{"compound": "KCuHgF6", "space_group": "P312", "method": "DFT (r2SCAN)", "volume [Å³ per atom]": 17}